With PBEsol, we obtain for Hf2Zr3SiCN3 (space group Imm2) a mean separation ⟨d⟩ between silicon and its 6 closest neighbors of 2.491 Å.
Calculations on PtPdCo₂Si₂Ge₂ (space group Pm, No. 6) with PBE yield a mean separation ⟨d⟩ between silicon and its 6 closest neighbors of 2.462 Å and a mean separation ⟨d⟩ between germanium and its 6 closest neighbors of 2.470 Å.
Calculations on SnSi₃O₈ (space group P2, No. 3) with PBEsol yield a mean separation ⟨d⟩ between silicon and its 6 closest neighbors of 1.813 Å.
With PBEsol, we obtain for PtPdNi₂Si₄ (space group Pm, No. 6) a mean separation ⟨d⟩ between silicon and its 6 closest neighbors of 2.422 Å.
Calculations on Hf₂SiGeO₈ (space group C222, No. 21) with PBE yield a mean separation ⟨d⟩ between silicon and its 6 closest neighbors of 1.848 Å.
With PBE, we obtain for Ni2SiGe (space group Pmc21) a mean separation ⟨d⟩ between silicon and its 6 closest neighbors of 2.396 Å.
Calculations on Ta₃Nb₂Si₂C₃ (space group Imm2, No. 44) with PBEsol yield a mean separation ⟨d⟩ between silicon and its 6 closest neighbors of 2.464 Å.
With PBE, we obtain for Sn2SiGeO8 (space group Immm) a mean separation ⟨d⟩ between silicon and its 6 closest neighbors of 1.847 Å.
Calculations on Sn3SiGe4 (space group Amm2) with PBE yield a mean separation ⟨d⟩ between silicon and its 6 closest neighbors of 2.892 Å.
With LDA, we obtain for Sn6SiGeO16 (space group Pmmm) a mean separation ⟨d⟩ between silicon and its 6 closest neighbors of 1.841 Å.
Calculations on Zn₃SiGe₂N₆ (space group C2/m, No. 12) with PBEsol yield a mean separation ⟨d⟩ between silicon and its 6 closest neighbors of 1.936 Å and a mean separation ⟨d⟩ between germanium and its 6 closest neighbors of 2.023 Å.
Calculations on hafnium silicate (space group P2/c, No. 13) with PBEsol yield a mean separation ⟨d⟩ between silicon and its 6 closest neighbors of 1.826 Å.